First-principles data

Compound, Case, Functional, Remark, "log10(r_net / s⁻¹) per site at 150 °C, competing reactions neglected", "log10(r_net / s⁻¹) per site at 250 °C, competing reactions neglected", "log10(r_net / s⁻¹) per site at 350 °C, competing reactions neglected", "log10(r_net / s⁻¹) per site at 450 °C, competing reactions neglected"
amorphous SiO2 with 4.1 OH per nm², "reaction PH3 → PH2* + H* (with the H going to the surface's O, opening one of the surface's Si-O bonds), 1.45 nm² cell, gas at 10 Pa", transition-state theory on r²SCAN+rVV10, "this method missed its lab check on sticking probabilities; one patch of a glass that a learned potential made; the product can fall back, so it assumes a further step that takes 1 s; the slab has a lower form", -21.7, -18.7, -17.5, -16.5
"amorphous Si3N4 with 4.3 NH2 and 4.3 NH per nm², carrying the product of N-H* + Ru(EtCp)(dmpd) → N-Ru(EtCp)* + Hdmpd", "reaction Ru(EtCp)* + H2 → RuH(EtCp)* + H* (with that H on an atom that held the fragment), 1.16 nm² cell, gas at 10 Pa", transition-state theory on optB88-vdW//r²SCAN+rVV10, "not checked against measurements; a higher saddle may lie on the way; an unconfirmed saddle; from a constrained structure, not a true saddle; includes a rearrangement of the surface; its edge-sharing tetrahedra may be unusually reactive; one patch of a glass that a learned potential made; the precursor's own reaction is doubtful; the product can fall back, so it assumes a further step that takes 1 s; the reference surface relaxed to a lower form; the slab has a lower form", -10.9, -10.9, -10.9, -10.9